We ran r²SCAN on CaAu2InAl [P4/nmm] and found that its imaginary part of the interband dielectric function at 3 eV is 5.1 and its imaginary part of the interband dielectric function at 5 eV is 5.7.
We ran r²SCAN on IrZr4N2 [Cmcm] and found that its maximum ρλ over the transport axes is 46.8 ×10⁻¹⁶ Ω m².